Simulation summary

Task: estimate the r2SCAN+SOC result for substitutional Rh on the Zr site in AlB2-type zirconium diboride (site fraction 1/8).
Answer: DOS within ~0.4 eV of EF 0.218 states/eV per atom